Computed values

With r2SCAN+U+rVV10, we obtain for Co$_2$(TeO$_3$)Cl$_2$ in P2$_1$/m, monoclinic a net magnetization of 0.00 μB per atom.

With DFT (r2SCAN), we obtain for NbV$_2$Rh$_3$ in P4/mmm, tetragonal a Nb-4d N(E$_F$) per eV per Nb atom of 0.74, a V-3d N(E$_F$) per eV per V atom of 1.07 and a Rh-4d N(E$_F$) per eV per Rh atom of 0.34.

With DFT (r2SCAN), we obtain for MgCrSn$_4$ in I4/mcm, tetragonal a mean Bader charge on magnesium atoms of 1.55 e, a mean Bader charge on chromium atoms of 0.26 e and a mean Bader charge on tin atoms of -0.45 e.

With hybrid DFT (HSE06), we obtain for C$_9$H$_{12}$CuN$_4$O$_6$ in P$\bar{1}$, triclinic a computed E$_g$^dir of 4.04 eV.